Simulation summary

a bilayer of H-MoSTe (Te-Mo-S from the bottom) on WSe2 in AbA BcB stacking, sites lettered from the bottom, anions in capitals, strained to a common lattice | r2SCAN+rVV10 (remark: not checked against measurements) | vertical separation between the closest atomic planes of neighboring layers: 3.521 angstrom | potential step ΔV (upper minus lower vacuum): -1486.2 mV | interlayer shear phonon frequency with the layers treated as rigid: 13.3 1/cm | out-of-plane rigid-layer mode frequency: 25.7 1/cm | net number of electrons transferred per unit area from the lower layer to the upper layer: -1.96 ×10¹² cm⁻²
tetragonal (P42/nmc) Hf0.5Zr0.5O2:Gd with Gd at a cation-site fraction of 6.25% and compensating V_O at an O-site fraction of 1.56%, clamped to the polar phase's (111) plane at +3% biaxial strain, in its own lowest orientation, one quasi-random Hf15Zr15Gd2O63 cell | DFT (LDA) (remark: the same calculation in r2SCAN+rVV10 missed its lab check; the tetragonal cell is distorted, and is tetragonal only on average) | relative energy with respect to the ferroelectric Pca2_1 film: -14.0 meV per formula unit
amorphous indium zinc oxide with an atomic In:Zn ratio of 5:1, O atom (bonded to 4 In; 2.54 Å from the defect) at interstitial H (charge -1; as H on metal; nearest metals In at 2.0 Å, In at 2.0 Å, In at 2.7 Å, In at 3.1 Å and In at 3.2 Å) | HSE06 on r2SCAN geometries (remark: such values missed their lab check; a learned potential made the glass; usually not the lowest form at this charge; includes a lasting rearrangement of the glass; the sign means little, as η is near 1) | C_Q (e²qQ/h) of ¹⁷O: 2.39 MHz
5-layer stack of BN in Ab Bc Ca Ac Ba stacking, sites lettered from the bottom, anions in capitals | r2SCAN+rVV10 | out-of-plane distance between the interfacial atomic planes of layers 1 and 2 from the bottom: 3.277 angstrom | out-of-plane distance between the interfacial atomic planes of layers 2 and 3 from the bottom: 3.265 angstrom | out-of-plane distance between the interfacial atomic planes of layers 3 and 4 from the bottom: 3.276 angstrom | out-of-plane distance between the interfacial atomic planes of layers 4 and 5 from the bottom: 3.278 angstrom
the reaction CH3CCHCCH2* → CH2CCHCCH2* + H* on Al/Ni-terminated NiAl(110) | optB88-vdW//rev-vdW-DF2 (remark: not checked against measurements) | reaction energy for separately adsorbed reactants and products: 0.23 eV
the Σ3 (110)/(114)[1-10] asymmetric tilt grain boundary in rock-salt ZrN | DFT (r2SCAN) | minimum N-N distance: 2.81 angstrom | closest N-Zr approach: 2.12 angstrom | minimum Zr-Zr distance: 3.08 angstrom
Cu2O(100) with 5.6 bridging OH per nm² (a model of copper's native oxide), reaction O-H* + Hf(OiPr)4 → O-Hf(OiPr)3* + iPrOH (Hf(OiPr)4 = tetraisopropoxohafnium), 1.43 nm² cell | HSE06-D3(BJ)//r2SCAN+rVV10 (remark: r2SCAN+rVV10 missed its lab check on barriers; crowded by its periodic images) | transition-state energy relative to the separated reactants: -1.72 eV
the second transition state in the aqueous cleavage of the Si-N bond of Si(NH2)(OH)2-NHSiH3 (a cluster model of silicon nitride) by water, 3 further explicit waters, in pure water, associative path; at this point: H transfer | ωB97M-V/SMD//B3LYP-D4 | Wiberg index of the scissile Si–N bond to the leaving group: 0.52 | intrinsic atomic orbital (IAO) charge on the Si center: 1.82 e | q_IAO(leaving N): -1.04 e
reaction of adsorbed N,N'-dimethylacetamidinate with adsorbed H2O2 to give adsorbed N,N'-dimethylacetamidine and adsorbed OOH on Ni(111), HMe-amd: N,N'-dimethylacetamidine, Me-amd: N,N'-dimethylacetamidinate | RPBE//rev-vdW-DF2 (remark: a reactant or product has no intact minimum) | ΔE‡ from the separately adsorbed reactants: 0.14 eV
interstitial O at the Σ27 35.4° asymmetric GB (1 -4 1)/(-11 -4 5) in fcc Cu, site ranked 83 of 91 from the most stable by a learned potential, 1.23 solute atoms per nm² | DFT (r2SCAN) | closest O-Cu approach: 1.92 angstrom | QTAIM (Bader) atomic charge of the O solute: -1.12 e | Voronoi atomic volume at the oxygen solute: 8.9 Å³
amorphous In-Ga-Zn oxide (In:Ga:Zn = 2:1:1), O atom (bonded to 1 In, 1 Ga and 1 Zn; 2.65 Å from the defect) at an O vacancy holding two H (charge +2; as one H on metal and a hydroxyl; the missing O was bonded to 2 In and 2 Zn; nearest metals Zn at 1.9 Å, In at 2.2 Å, In at 2.2 Å, Zn at 2.6 Å and Zn at 3.5 Å) | HSE06 on r2SCAN geometries (remark: such values missed their lab check; a learned potential made the glass) | C_Q (e²qQ/h) of ¹⁷O: 4.93 MHz
InGaZnO4 (amorphous), O atom (bonded to 1 Ga and 2 Zn; 3.88 Å from the defect) at an O vacancy holding one H (charge -1; as H on metal; the missing O was bonded to 1 In and 3 Zn; nearest metals In at 1.4 Å, Zn at 2.2 Å, Zn at 2.4 Å, Zn at 3.0 Å and In at 3.2 Å) | LAK on r2SCAN geometries (remark: such values missed their lab check; a learned potential made the glass; metals trap two of the electrons, and in HSE06 such forms are almost never as stable as charge +1; includes a lasting rearrangement of the glass) | C_Q (e²qQ/h) of ¹⁷O: 4.50 MHz